Simulation summary

At the LC-ωPBE-D3(BJ)/SMD//B3LYP-D4 with no outer waters level, the aqueous conversion of [Zn(C2H4NO2)(OH)(H2O)3] (octahedral, singlet, ligand bound by 1 amine N and 1 carboxyl O) to [Zn(C2H4NO2)(OH)(H2O)2] (trigonal bipyramidal, singlet, ligand bound by 1 amine N and 1 carboxyl O) (balanced by liquid water; ligand, in any protonation state: glycinate) (remark: not checked against measurements) shows a standard Gibbs energy change at 25 °C of -16.2 kJ/mol. According to RPBE on rescaled r²SCAN geometries, a freestanding 1.11 nm thick membrane with (0001) surface orientation, made of hexagonal molybdenum phosphide (P6̄m2, #187) (7-atomic-layer slab, Mo termination on both surfaces, ordered H overlayer adsorbed on the upper one at a coverage of 5.5 atoms/nm², 300 K, current ∥ [112̄0]) (remark: not checked against measurements) has a ballistic conductance per width (Fermi level shifted by -0.2 eV) of 9.29 G₀/nm, a ballistic conductance per width (Fermi level shifted by -0.1 eV) of 9.32 G₀/nm, a ballistic conductance per width (Fermi level shifted by +0.1 eV) of 8.17 G₀/nm and a ballistic conductance per width (Fermi level shifted by +0.2 eV) of 7.04 G₀/nm. At the DFT (PBEsol) level, the bcc Mo(110)–hcp Ru(0001)–bcc Mo(110) double-interface system (Ru thickness: 7 atomic layers) (bottom-to-top order, 14:15:14 commensurate interface supercell (surface cells per layer), max. strain 1.8%, layer-to-layer twist of close-packed rows 11°, then 11°) (remark: the same calculation in r2SCAN missed its lab check; an idealized interface) shows a work of adhesion (between the Ru and the upper Mo) of 5.24 J/m². At the harmonic transition-state theory on optB88-vdW//rev-vdW-DF2 level, the bond scission of adsorbed RuH₂(PF₃)₂ that gives RuH₂(PF₃)* and PF₃* on the Al-terminated (100) surface of RuAl (remark: the same calculation in rev-vdW-DF2 missed its lab check on barriers) shows a log10 of the forward rate constant in s⁻¹ (200 °C) of -3.1, a log10 of the forward rate constant in s⁻¹ (300 °C) of 0.0 and a log10 of the forward rate constant in s⁻¹ (400 °C) of 2.1.